DFT results

We ran PET-OMAD-S (machine-learned potential) on orthorhombic Ca2Si (space group Pnma) and found that its K_0 is 37 GPa.
When cubic ZnSe (uniaxial strain ε = -1.6% along [001]) is calculated with PBEsol, the K_0 is 67 GPa. As measured, unstrained ZnSe (zincblende, F-43m) has a bulk modulus of 62 GPa (ultrasonic).
When ZrCoAs (space group F-43m) is calculated with r2SCAN, the K_0 is 164 GPa.
When Al3 As2 Sb1 (space group I4̄m2) is calculated with PBEsol, the K_0 is 65 GPa.
When zinc-blende BP is calculated with PET-OMAD-S (machine-learned potential), the K_0 is 160 GPa. In experiments on it, the bulk modulus is 172 GPa.
When C1 N2 Nb1 Ti2 (space group P3m1) is calculated with PBEsol (remark: doubtful), the K_0 is 300 GPa.
We ran PBEsol on As4 Li4 Mg3 Zn1 (space group P4̄3m) and found that its K_0 is 51 GPa.
We ran PBEsol on TiNbCo6 (space group P-6m2) and found that its K_0 is 250 GPa.
We ran PBEsol on Mg2 N2 Sr1 (space group P3̄m1) (ε_biax = +0.8% in the (0001) plane) and found that its K_0 is 94 GPa.
We ran EAM (force field) on WMo2Pt (space group P4/mmm) and found that its K_0 is 148 GPa.
We ran PET-OMAD-S (machine-learned potential) on La1 Ni2 P2 (space group I4/mmm) and found that its K_0 is 120 GPa.
When alpha-LiFeO2-type LiInO₂ is calculated with PBEsol, the K_0 is 102 GPa.
We ran PBE on B1 LiCl and found that its K_0 is 32 GPa. As measured, it has a bulk modulus of 28.73 GPa (rock salt, 300 K, adiabatic, ultrasonic pulse).
When Nowotny–Juza LiZnN is calculated with PBEsol, the K_0 is 126 GPa.
When AgBiTe2 (space group R-3m) is calculated with PBEsol, the K_0 is 59 GPa.
When hcp Y is calculated with PBEsol, the K_0 is 42 GPa. In the lab, it shows a bulk modulus of 41.2 GPa (298 K).
When TiO₂-B is calculated with PBEsol, the K_0 is 195 GPa. Experimentally, TiO2 (rutile, P42/mnm) has a bulk modulus of 216 GPa (isothermal).
When ordered Rb₀.₇₅K₀.₂₅Cl (space group Pm3̄m) is calculated with PBE, the K_0 is 16 GPa. When Rb0.75K0.25Cl (alloy, rock salt, Fm-3m) is measured, the bulk modulus is 16.49 GPa (single crystal, 300 K, adiabatic, resonance).
We ran PBEsol on antifluorite Li2Se (space group Fm-3m) (at 1.5 GPa) and found that its K_0 is 41 GPa.
When TiNbN (space group P3m1) is calculated with PBEsol, the K_0 is 229 GPa.
We ran PET-OMAD-S (machine-learned potential) on C1 Nb1 (space group P6̄m2) (in the NbN lattice) and found that its K_0 is 336 GPa. Measurements on unstrained C1 Nb1 (Fm-3m) find a bulk modulus of 320 GPa (298 K, isothermal).
We ran PET-OMAD-S (machine-learned potential) on Ba1 Ga1 Ge1 H1 (space group P3m1) and found that its K_0 is 45 GPa.
We ran r2SCAN on Ti2CuAl (space group P4/mmm) and found that its K_0 is 130 GPa.
When Sc2Al5Rh (space group I4/mmm) is calculated with PBEsol, the K_0 is 110 GPa.